First-principles data

With transition-state theory on r2SCAN+rVV10, we obtain for the reaction [C6H6N]* + MoCl5 → Cl* + [C6H6N]MoCl4 at a full inhibitor layer of aniline (bound by aniline + OH* → C6H6N* + H2O; 2.7 per nm²) on OH-terminated amorphous TiO2 (4.1 OH nm⁻²) (1.46 nm² cell, gas at 10 Pa) (remark: not checked against measurements; from a constrained structure, not a true saddle; its electronic state is in doubt; one patch of a glass that a learned potential made; the products lie above the transition state; with estimated vibrations) an Arrhenius parameter Ea for the rate constant from the adsorbed state at 400 °C of 0.34 eV, a base-10 logarithm of the Arrhenius A factor for reaction from the adsorbed precursor state in s⁻¹ at 400 °C of 13.2 and a log10 of the first-order rate constant for reaction of the adsorbed species, in s⁻¹, at 400 °C of 10.7.